Simulation summary

[HSE06 hybrid DFT] Ag2CoS6Ti2 (C2/m, monoclinic): theoretical least direct gap = 1.51 eV
[HSE06 hybrid DFT] LaAgW2O8 (C2/m): theoretical least direct gap = 4.60 eV, theoretical band gap with spin-orbit coupling = 4.42 eV, theoretical least direct gap with spin-orbit coupling = 4.54 eV
[r2SCAN+U+rVV10] Ag2Cl7Cu2 (P-1, triclinic): theoretical least direct gap = 0.18 eV
[HSE06 hybrid DFT] C10H12Cl2O4 (P2_1/c, monoclinic): theoretical least direct gap = 3.52 eV, theoretical band gap with spin-orbit coupling = 3.52 eV
[r2SCAN+U] AgCa2CuF8 (P-1, triclinic): theoretical least direct gap = 1.68 eV
[HSE06 hybrid DFT] FeO6Sb2 (P4_2/mnm, tetragonal): theoretical least direct gap = 0.33 eV
[HSE06 hybrid DFT] Cs2I6InTi (C2/m, monoclinic): theoretical least direct gap = 1.75 eV, theoretical band gap with spin-orbit coupling = 1.69 eV
[HSE06 hybrid DFT] Cl2F2V (P2/c, monoclinic): theoretical least direct gap = 2.09 eV
[HSE06 hybrid DFT] BrIrS2 (R-3m, rhombohedral): theoretical least direct gap = 2.10 eV, theoretical band gap with spin-orbit coupling = 1.62 eV, theoretical least direct gap with spin-orbit coupling = 2.16 eV
[HSE06 hybrid DFT] GaK2Li3O4 (P2_1/c, monoclinic): theoretical least direct gap = 5.35 eV, theoretical band gap with spin-orbit coupling = 5.35 eV
[HSE06 hybrid DFT] C3H5N3O2 (Pna2_1, orthorhombic): theoretical least direct gap = 6.05 eV, theoretical band gap with spin-orbit coupling = 5.85 eV
[HSE06 hybrid DFT] BaCu2O4 (I4_1/a, tetragonal): theoretical least direct gap = 2.25 eV, theoretical band gap with spin-orbit coupling = 2.23 eV
[HSE06 hybrid DFT] Br4HMn (P-1, triclinic): theoretical least direct gap = 1.57 eV
[HSE06 hybrid DFT] DyNaO8Pd6 (Pm-3, cubic) (remark: 4f levels left out): theoretical least direct gap = 0.47 eV
[HSE06 hybrid DFT] RbKAuAs (Ama2): theoretical least direct gap = 1.60 eV, theoretical band gap with spin-orbit coupling = 1.51 eV, theoretical least direct gap with spin-orbit coupling = 1.51 eV
[HSE06 hybrid DFT] Fe4Mo5NaO20 (P-1, triclinic): theoretical least direct gap = 1.11 eV
[HSE06 hybrid DFT] FrMg4Sb3 (P4/mmm, tetragonal): theoretical least direct gap = 1.55 eV, theoretical band gap with spin-orbit coupling = 1.20 eV, theoretical least direct gap with spin-orbit coupling = 1.32 eV
[HSE06 hybrid DFT] Na3PuRh3S8 (R-3m, rhombohedral): theoretical least direct gap = 1.72 eV
[HSE06 hybrid DFT] Li2PuO4 (Pnma): theoretical least direct gap = 2.20 eV
[HSE06 hybrid DFT] LaO7PrZr2 (Imma, orthorhombic) (remark: 4f levels left out): theoretical least direct gap = 5.46 eV
[HSE06 hybrid DFT] C11H24N2O4 (P1): theoretical least direct gap = 6.90 eV, theoretical band gap with spin-orbit coupling = 6.85 eV
[HSE06 hybrid DFT] LiPu2Rb3Se6 (C2/m, monoclinic): theoretical least direct gap = 1.30 eV
[HSE06 hybrid DFT] Rb2Mg(SeO4)2·6H2O (P2_1/c, monoclinic): theoretical least direct gap = 6.24 eV, theoretical band gap with spin-orbit coupling = 6.24 eV
[HSE06 hybrid DFT] Sr3CuPtO6 (C2/c): theoretical least direct gap = 3.32 eV, theoretical band gap with spin-orbit coupling = 3.23 eV